- cubic CsVN2 (No. 227): DFT (PBEsol) density 4.961 g/cm³, mean distance to the nearest neighbour 2.202 Å, lattice constant a 8.278 Å, mean distance from Cs to its 20 nearest neighbours 3.493 Å
- orthorhombic Ru5Ni5IrCo (No. 44): r2SCAN meta-GGA density 11.84 g/cm³, mean distance to the nearest neighbour 2.546 Å, lattice constant a 3.617 Å, lattice constant b 11.01 Å, lattice constant c 7.399 Å, mean distance from Ir to its 12 nearest neighbours 2.606 Å
- WGaSe4 (C2/m): r2SCAN meta-GGA density 7.174 g/cm³, mean distance to the nearest neighbour 2.466 Å, lattice constant a 11.49 Å, lattice constant b 7.123 Å, lattice constant c 6.505 Å, β of the conventional cell 98.13 °
- orthorhombic La2Mn2Rh3B4 (No. 69): r2SCAN meta-GGA density 7.989 g/cm³, mean distance to the nearest neighbour 2.296 Å, lattice constant a 5.427 Å, lattice constant b 9.988 Å, lattice constant c 11.34 Å, mean distance from Mn to its 4 nearest neighbours 2.103 Å
- monoclinic K2Cd2SSe2 (No. 12): r2SCAN meta-GGA density 3.919 g/cm³, mean distance to the nearest neighbour 2.725 Å, lattice constant a 14.44 Å, lattice constant b 4.329 Å, lattice constant c 7.959 Å, β of the conventional cell 122.9 °
- tetragonal ordered CuIn2.5Ga0.5P2S2 (No. 121): r2SCAN meta-GGA density 4.672 g/cm³, mean distance to the nearest neighbour 2.401 Å, lattice constant a 5.704 Å, lattice constant c 22.35 Å, mean distance from In to its 4 nearest neighbours 2.523 Å, mean distance from Ga to its 4 nearest neighbours 2.373 Å
- SnGe6S5Te2 (Imm2): r2SCAN meta-GGA density 4.823 g/cm³, mean distance to the nearest neighbour 2.579 Å, lattice constant a 3.850 Å, lattice constant b 5.708 Å, lattice constant c 30.40 Å, mean distance from S to its 6 nearest neighbours 2.879 Å
- orthorhombic Zr3HfTi2Ge2P (No. 38): r2SCAN meta-GGA density 7.391 g/cm³, mean distance to the nearest neighbour 2.666 Å, lattice constant a 3.744 Å, lattice constant b 12.23 Å, lattice constant c 7.106 Å, mean distance from Ti to its 12 nearest neighbours 2.926 Å
- hexagonal ScAuZn (No. 189): r2SCAN meta-GGA density 9.486 g/cm³, mean distance to the nearest neighbour 2.733 Å, mean distance from Zn to its 12 nearest neighbours 2.988 Å
- cubic Hf4Zr4Ir4CoNi3 (No. 215): r2SCAN meta-GGA density 12.73 g/cm³, mean distance to the nearest neighbour 2.801 Å, lattice constant a 6.477 Å, mean distance from Co to its 8 nearest neighbours 2.812 Å, mean distance from Ni to its 8 nearest neighbours 2.802 Å
- Ca4Cu3NiSi8 (C2/m): DFT (PBEsol) density 3.738 g/cm³, mean distance to the nearest neighbour 2.503 Å, lattice constant a 22.62 Å, lattice constant b 3.873 Å, lattice constant c 6.734 Å, β of the conventional cell 107.2 °
- Pd5Pt7Al4 (Amm2): DFT (PBEsol) density 14.40 g/cm³, mean distance to the nearest neighbour 2.603 Å, lattice constant a 7.914 Å, lattice constant b 7.638 Å, lattice constant c 7.650 Å, mean distance from Pt to its 12 nearest neighbours 2.752 Å
- BaCa4Te3Se2 (Cm): HSE06 hybrid DFT density 4.350 g/cm³, mean distance to the nearest neighbour 3.088 Å, lattice constant a 14.92 Å, lattice constant b 4.470 Å, lattice constant c 11.02 Å, β of the conventional cell 119.4 °
- U2S3OCl4 (R3m): r2SCAN+D3(BJ) density 4.687 g/cm³, mean distance to the nearest neighbour 2.414 Å, lattice constant a 4.973 Å, lattice constant c 36.23 Å, mean distance from O to its nearest neighbour 1.750 Å, mean distance from S to its nearest neighbour 2.269 Å
- Mo4As3P (Pm): r2SCAN meta-GGA density 8.384 g/cm³, mean distance to the nearest neighbour 2.508 Å, lattice constant a 5.955 Å, lattice constant b 3.348 Å, lattice constant c 6.354 Å, β of the conventional cell 90.22 °
- orthorhombic BaSr4Ca (No. 38): DFT (PBEsol) density 2.860 g/cm³, mean distance to the nearest neighbour 4.115 Å, lattice constant a 6.837 Å, lattice constant b 12.47 Å, lattice constant c 7.192 Å, mean distance from Ba to its 12 nearest neighbours 4.170 Å